First-principles data

GGA-PBE run on Pb5SeTe4(110) surface (I4/mmm), 9.6 Å thick (remark: doubtful: it includes the strain energy of another functional's geometry) finished: E_surf = 0.16 J m⁻²
PBE+D4 run on AlBN2, C dopant on a N site (CN) (next to 2 B) in a sheet, 1 in every 16 substituted finished: ionisation energy = 5.18 eV
r²SCAN run on InB2PAs2 (P3m1), Si dopant on a B site (SiB) (next to 4 As), 1 in every 8 substituted finished: energy of substitution = 0.70 eV
r²SCAN run on Ga2AlP3(100) surface (I-4m2), 3.9 Å thick (remark: doubtful: it includes the strain energy of another functional's geometry) finished: E_surf = 0.75 J m⁻²
GGA-PBEsol run on Sc5Al3N8 (Cmm2), neutral Sc-site vacancy (VSc) (site 3 of 4), relative to the pure elements, supercell of 32 atoms finished: ΔEf = 9.24 eV
LDA run on InAlO3 (R3m), Ge dopant on an In site (GeIn), 14.3% Ge doping finished: calculated width of the largest electronic gap close to EF = 1.930 eV, calculated E_LUMO − E_HOMO = 0.000 eV
GGA-PBE run on Ga2AsSb (Pmm2), Ge dopant on an As site (GeAs) (site 1 of 2), 1 in every 6 substituted finished: lattice parameter along the a axis = 4.225 Å, b = 12.72 Å, c-axis lattice parameter = 5.988 Å, ⟨dNN⟩ (dopant site, 4-fold coordination) = 2.490 Å, change in average atomic volume = -0.265 %
LDA run on InGa2Al2As5 (Cm) finished: orientationally averaged effective hole mass (harmonic average) = 0.127 m_e
GGA-PBEsol run on InAl2P2As (Imm2), neutral In-site vacancy (VIn), periodic cell with 30 atoms finished: mean radial displacement of the defect's first coordination shell (positive outward) = -0.334 Å, greatest distance moved by any host atom = 0.621 Å
GGA-PBE run on Si3C2Ge (P2_1) finished: mean density of states in a window of roughly ±0.4 eV centred on EF = 0.117 states/eV per atom
PBEsol+D3(BJ) run on InAl2Sb3 (Imm2), (100) surface, 4.4 Å film finished: ionisation energy = 4.95 eV
PET-MAD-S 1.6 (machine-learned potential) run on Ru3Cu3Al2 (R-3m), neutral Ru antisite on the Al site (RuAl), relative to the pure elements, supercell of 32 atoms finished: ΔEf = 1.34 eV
GGA-PBEsol run on Ga3P2As (P3m1), (11-20) surface, 7.8 Å film finished: electron affinity = 4.17 eV
GGA-PBE run on Cs2HgO2(110) surface (I4/mmm), 12.8 Å thick finished: mean nearest-neighbor separation = 2.342 Å, z_max − z_min of the slab's atomic positions = 9.619 Å, minimum interatomic distance = 1.987 Å
r²SCAN run on Sc2Ni2Sn(100) surface (P4/mbm), 10.5 Å thick (remark: doubtful: it includes the strain energy of another functional's geometry) finished: E_surf = 1.53 J m⁻²
LDA run on 2H-MoTe2, nanosheet, 3 layers thick finished: effective mass of electrons = 0.48 m_e
PBE+D3(BJ) run on LiC (Immm) finished: calculated energy band gap = 3.25 eV
LDA run on FeB-type TiSi (Pnma), (001) surface, 9.9 Å film finished: E_surf = 2.85 J m⁻²
GGA-PBE run on HgSe (P3221) finished: lattice parameter along the a axis = 4.488 Å, c-axis lattice parameter = 9.958 Å, calculated density = 8.018 g/cm3, mean nearest-neighbor separation = 2.541 Å, minimum interatomic distance = 2.541 Å; vs experiment: HgSe (tiemannite, F-43m): density = 8.24 g/cm³ (calculated from X-ray cell)
r²SCAN run on SnGe7Si4 (P3m1), Al substituting for Si (next to 1 Si and 3 Sn), 1 in 12 finished: lattice parameter along the a axis = 3.979 Å, c-axis lattice parameter = 19.97 Å, ⟨dNN⟩ (dopant site, 4-fold coordination) = 2.536 Å, change in average atomic volume = 0.354 %
BLYP run on wurtzite CdS (P63mc), Mg substituting for Cd, 1 in 18 (remark: doubtful: it includes the strain energy of another functional's geometry) finished: energy of substitution = -1.80 eV
GGA-PBEsol run on InP(110) surface, 22.8 Å thick finished: electron affinity = 4.31 eV; vs experiment: electron affinity = 4.38 eV (single crystal, (110) face, photoelectric threshold minus gap)
r²SCAN run on orthorhombic NiGe (Pnma) (remark: doubtful: it includes the strain energy of another functional's geometry) finished: formation energy = -0.27 eV per atom
SevenNet-0 (machine-learned potential) run on Sn3GeF8 (C2) finished: volume per atom = 19.0 Å³/atom